Computed values

Within r²SCAN+rVV10 on rescaled PBEsol geometries, (0001) cleavage through a layer of substitutional Mg on Co sites in cobalt metal (Co) (P63/mmc) (4.78 Mg atoms/nm² (1 per 4 primitive surface cells), charge-neutral supercell, cleaved between atomic layers 1.98 Å apart) (remark: the same calculation in PBEsol missed its lab check) is found to have a segregation energy per Mg atom from the bulk to the relaxed fracture surface (negative for an embrittler) of -1.68 eV and a relative change in relaxed W_sep vs. the pure crystal of -25.1 %.